| compound | symmetry | theory | remark | formation energy from the elements [eV per atom] |
|---|---|---|---|---|
| Ba4SbI5 | Immm | DFT (PBEsol) | - | -1.8 |
| Sr2MgGeN | P21/m | vdW-DF2 | - | -0.7 |
| MnAl2Ge | Cmcm | PET-OMat-S (machine-learned potential) | - | -0.2 |
| Ag2Ba | P6/mmm | hybrid DFT (HSE06) | - | -0.3 |
| CdPbSTe | I-4m2 | SevenNet-l3i5 (machine-learned potential) | - | -0.4 |
| TiHfYKO6 | F-43m | DFT (r2SCAN) | - | -3.2 |
| AlIrZrSr | F-43m | hybrid DFT (HSE06) | - | -0.3 |
| RuAl2 | P4/mmm | rSCAN | doubtful: it includes the strain energy of another functional's geometry | -0.6 |
| Sr2Ru4CuSb3 | P-4m2 | DFT (PBEsol) | - | -0.2 |
| InSc2YN | P4/mmm | DFT (r2SCAN) | - | -1.2 |
| Mo3Pt2NiSi3 | P3m1 | DFT (r2SCAN) | - | 0.0 |
| PtFeTi2 | P4/mmm | WC | - | -0.6 |
| Al4Fe3 | I4/mmm | DFT (r2SCAN) | - | -0.2 |
| Ni6PtGe4 | P3m1 | BEEF-vdW | doubtful: it includes the strain energy of another functional's geometry | -0.2 |
| Ti4AuIn3 | P4/mmm | DFT (PBEsol) | - | -0.3 |
| WCuSe4 | P2/c | DFT (PBEsol) | - | -0.1 |
| Pd2Yb | Fd-3m | DFT (PBEsol) | doubtful: two programs disagree under PBEsol | -0.9 |
| AgMgBa | P4/nmm | DFT (r2SCAN) | - | -0.2 |
| LaBi4ScO9 | Cm | MACE-MPA-0 (machine-learned potential) | - | -2.0 |
| AlSc3YN5 | Imm2 | DFT (r2SCAN) | - | -1.9 |
| PbZn3Te4 | Pm-3m | vdW-DF2 | - | -0.2 |
| NiCr3P4 | P-1 | DFT (r2SCAN) | not the ground state; doubtful: it includes the strain energy of another functional's geometry | -0.4 |
| SnGeSc4Te8 | R3m | DFT (LDA) | doubtful: it includes the strain energy of another functional's geometry | -0.8 |
| La3RhS2 | I4/mmm | PET-OMat-S (machine-learned potential) | - | -1.6 |
| SnTi2MoS8 | P3m1 | DFT (r2SCAN) | doubtful: it includes the strain energy of another functional's geometry | -1.0 |
| KYCl2Br2 | R3m | DFT (LDA) | doubtful: it includes the strain energy of another functional's geometry | -2.2 |
| IrBa | Pnma | DFT (PBEsol) | - | -0.1 |
| ZnSnS | P3m1 | DFT (LDA) | - | -0.3 |
| SrTlO6Br | P312 | hybrid DFT (HSE06) | doubtful: two programs disagree under PBEsol | -0.6 |
| La2CaGeO6 | R-3 | DFT (r2SCAN) | - | -3.2 |
| KInBiH | P3m1 | DFT (LDA) | - | -0.3 |
| Al2PtNi5 | I4/mmm | SCAN+rVV10 | doubtful: it includes the strain energy of another functional's geometry | -0.6 |